r2SCAN predicts that trigonal ordered InP0.5As0.25Sb0.25 (P3m1) has a K_0 of 57 GPa. PET-OMat-S (machine-learned potential) gives cubic Ca6AlSnO2 (calcium aluminum tin oxide) (Fm-3m) a K_0 of 51 GPa. PBEsol+D3 gives cubic ordered Ba0.25Ca0.75O (Pm-3m) (at the lattice parameters of SrCa3O4) a K_0 of 149 GPa. PBEsol gives tetragonal intermetallic Ni2CuAl (P4/mmm) a K_0 of 189 GPa. PBEsol gives tetragonal Pt5GaAs (platinum gallium arsenide) (P4/mmm) a K_0 of 227 GPa. PBEsol gives Zr4AsP3 (Pm-3m) a K_0 of 143 GPa. PET-OMat-S (machine-learned potential) predicts that rhombohedral Zr3Te2Se (R32) has a K_0 of 106 GPa. PBEsol gives tetragonal Ba2Al2O5 (barium aluminum oxide) (P4/mmm) (P = 20 GPa) a K_0 of 222 GPa. r2SCAN predicts that BaSrSbBr (R3m) (on the lattice of BaSrSbI) has a K_0 of 16 GPa. PET-OMat-S+D3(BJ) (machine-learned potential) gives monoclinic AlSCl (P21/m) a K_0 of 15 GPa. PET-OMat-S (machine-learned potential) gives Zr6In2N (P4/mmm) a K_0 of 113 GPa. PET-OMat-S (machine-learned potential) predicts that Os4Rh5 (I4/mmm) (on the lattice of Os4Pt5) has a K_0 of 224 GPa. SevenNet-0 (machine-learned potential) gives cubic Sn6SiO8 (F-43m) a K_0 of 25 GPa. EAM (force field) gives Co2Pt4Ni3 (C2/m) a K_0 of 200 GPa. PBEsol gives cubic TlCuF3 (thallium copper fluoride) (Pm-3m) (remark: doubtful) a K_0 of 88 GPa. r2SCAN gives orthorhombic intermetallic Au7Cu (Fmmm) a K_0 of 154 GPa.